## Pr₇Pt₃ (space group P6₃mc, hexagonal)
r2SCAN results
SC gap with 4f magnetism ignored: 0.25 meV
relative variation of the superconducting energy gap with 4f local moments excluded: 15 %
London penetration depth λL without 4f magnetic moments: 140 nm
SC coherence length (4f electrons treated as nonmagnetic): 110 nm
Sommerfeld constant γ including the electron-phonon factor (1 + λ): 34 mJ/(K² mol of formula units)
sum of the spin-up and spin-down DOS at the Fermi energy: 0.87 per eV per atom

## BaMnS₂ (space group Cmcm, orthorhombic)
r2SCAN+rVV10 results
Ba-projected ⟨ωph⟩: 85 cm^-1
Mn-projected ⟨ωph⟩: 176 cm^-1
S-projected ⟨ωph⟩: 211 cm^-1

## Cs₂IrOCl₅ (space group Cmcm, orthorhombic), at 300 K
r2SCAN+rVV10 results
cubic anharmonicity of the forces at classical thermal amplitudes as a percentage of the harmonic term: 21
four-phonon share of heat-carrying phonon scattering in per cent: 26
wave-like tunneling share of κL in percent: 27

## Zn₃O(SO₄)₂ (space group Cmcm, orthorhombic), free holes
r2SCAN with spin–orbit coupling results
Seebeck coefficient S at T = 900 K and doping concentration 1e+18 cm⁻³: 739 μV K⁻¹
Seebeck coefficient S at T = 900 K and doping concentration 1e+19 cm⁻³: 541 μV K⁻¹
Seebeck coefficient S at T = 900 K and doping concentration 1e+20 cm⁻³: 343 μV K⁻¹
Seebeck coefficient S at T = 900 K and doping concentration 1e+21 cm⁻³: 152 μV K⁻¹

## BaHgO₂ (space group R3̄m, rhombohedral)
HSE06 results
ε_inf: 3.22
refractive index n: 1.80
birefringence: 0.260
sub-bandgap reflectance: 0.081
electronic polarizability volume: 9.69 Å³ per formula unit

## MoO2Te (space group P-1), at 300 K
r2SCAN+U results
heat-carrier mean free path (median): 15 nm
median heat-carrier speed: 2.6 km s⁻¹
median relaxation time τ of the heat carriers: 6.0 ps

## BaGa₂Te₄ (space group P4/nbm, tetragonal), at 300 K
r2SCAN+rVV10 results
phonon frequency below which 50% of the heat is carried for a grain size of 100 nm: 37 cm^-1
phonon frequency below which 90% of the heat is carried for a grain size of 100 nm: 109 cm^-1

## BaSb₂B₄O₁₂ (space group C2/c, monoclinic)
r2SCAN results
frequency of the strongest Raman-active phonon: 416 cm^-1
percent area of the most intense Raman band: 17
Raman efficiency dS/dΩ of the most intense line: 54 ×10⁻⁹ per cm per sr
spectrally integrated Raman efficiency (all bands): 320 ×10⁻⁹ per cm per sr
average electronic dielectric constant: 3.06